Simulation summary

According to r2SCAN meta-GGA, ScMgPd in P-62m has a worst-axis ρ_0λ of 29.4 ×10⁻¹⁶ Ω m². At the r2SCAN meta-GGA level, intermetallic TiTaNb14 in Cmmm, orthorhombic shows a worst-axis ρ_0λ of 8.09 ×10⁻¹⁶ Ω m². At the r2SCAN meta-GGA level, Y5Sc5Si6 in Amm2 shows a worst-axis ρ_0λ of 43.6 ×10⁻¹⁶ Ω m² and a charge-current spin polarization P_j of 25 %. At the r2SCAN meta-GGA level, intermetallic NdMgPt in P-62m, hexagonal shows a worst-axis ρ_0λ of 20.6 ×10⁻¹⁶ Ω m².